Calculated properties

When a neutral Zn vacancy in Mg3ZnO4 [C2/m] (32-atom cell, from the pure elements) is calculated with PBE+D3 (remark: doubtful: it includes the strain energy of another functional's geometry), the formation enthalpy is 5.69 eV.
When a sheet of MoVTe4 [Pmma] (1 layer) is calculated with DFT (LDA) (remark: doubtful: it includes the strain energy of another functional's geometry), the heat of formation is -0.15 eV/atom.
We ran DFT-PBE on a neutral vacant N site (site 5 of 5) in YSc3AlN5 [R3m, No. 160] (30-atom simulation cell, with respect to the elemental phases) (remark: doubtful) and found that its formation enthalpy is 3.22 eV.
We ran DFT-PBEsol on a neutral vacant Ga site in a sheet of InGaSeTe (supercell of 36 atoms) (remark: doubtful) and found that its workfunction is 4.94 eV.
When a substitutional Cu impurity at the Ni site in Co3NiSi8 [Pm-3m, No. 221] (1/4 substitution) is calculated with DFT-PBE, the cell length a is 5.378 Å, the mean dopant–neighbour distance over the 8 closest atoms is 2.396 Å and the per-atom volume change ΔV/V_0 is 0.480 %.
We ran PBE+D3(BJ) on a sheet of CdHgBr4 [C2/m] (1 layer) and found that its electron effective mass is 0.47 m_e.
We ran DFT (LDA) on HfZr2SnS8 [Cm] (remark: doubtful: it includes the strain energy of another functional's geometry) and found that its heat of formation is -1.46 eV/atom.
We ran DFT (LDA) on Mg3PbO4 [I4mm, No. 107] and found that its electron effective mass is 0.80 m_e.
When P substituting for Si (site 4 of 9) in Ge7Si9 [P3m1] (1 in 27) is calculated with DFT-PBE, the computed highest occupied to lowest unoccupied eigenvalue gap is 0.000 eV.
When the (10-10) surface of NbMo2 [P-3m1, No. 164] (10.5 Å thin film) is calculated with DFT-PBE (remark: doubtful: the cells may differ in a second way, such as a distortion that only some of them made, so their differences needn't come from the stated change), the D(E) averaged from about 0.2 eV below to about 0.2 eV above E_F is 1.036 states/eV per atom.
When BaSrPb6 [Fm-3m, No. 225] is calculated with PET-OMAD-S (machine-learned potential), the bulk elastic modulus is 36 GPa.
We ran DFT-PBE on a neutral vacant O site (next to 2 Mg and 4 Ni) in MgNiO2 [C2/m, No. 12] (supercell of 24 atoms) (remark: doubtful) and found that its total spin magnetic moment of the cell is 4 μ_B and its maximum site-projected spin moment is 1.434 μ_B.
We ran DFT-PBE on the (11-20) surface of rhombohedral LaGaO3 [R-3c] (11.2 Å film) and found that its ionization energy is 6.10 eV.
When a neutral Nb-on-Hf antisite in HfNbN2 [Pmma] (32-atom cell) is calculated with DFT-PBEsol, the D(E) averaged from about 0.4 eV below to about 0.4 eV above E_F is 0.375 states/eV per atom.
When SnPbGe2F8 [P1, No. 1] is calculated with DFT (LDA) (remark: doubtful: it relaxed to a cell whose proportions differ from the given one's by over 8%), the volume per atom is 13.9 Å^3/atom.
We ran r2SCAN+rVV10 on a neutral vacant Pt site in PtNiGeSi [P21/m, No. 11] (supercell of 32 atoms) and found that its D(E) averaged from about 0.4 eV below to about 0.4 eV above E_F is 0.353 states/eV per atom.
When an isolated sheet of AsP [C2, No. 5] (1 ML) is calculated with PBE+rVV10L, the ionization energy is 4.57 eV.
We ran DFT-PBEsol on HfZrSi2S2 [P4mm, No. 99] and found that its computed band gap E_g is 0.00 eV.
We ran DFT-HSE06 on SnGeS2Se2 [Pm, No. 6] and found that its computed band gap E_g is 0.97 eV.
We ran DFT-PBEsol on the (100) surface of TiGeSb [P4/nmm, No. 129] (9.2 Å thin film) and found that its mean distance to the closest neighbouring atom is 2.696 Å, its distance between the top and bottom atomic planes of the slab is 7.445 Å and its closest atom–atom distance is 2.598 Å.
We ran PBE0@PBE on a neutral O vacancy (site 2 of 4) in CaZrTa2O8 [C2] (24-atom cell) (remark: doubtful) and found that its computed widest band gap in the vicinity of the Fermi level is 3.264 eV.
We ran DFT-PBEsol on the (111) surface of diamond cubic Si [Fd-3m] (18.9 Å film, hydrogen-capped) and found that its ionization energy is 4.69 eV.
We ran HSE06@PBE on the (111) surface of vacancy-ordered double perovskite cesium zirconium iodide (6.7 Å thin film) and found that its computed band gap E_g is 3.23 eV.
We ran WC on the (110) surface of magnesium silicide [Fm-3m, No. 225] (4.5 Å thin film) (remark: doubtful: it includes the strain energy of another functional's geometry) and found that its surface energy is 0.84 J/m².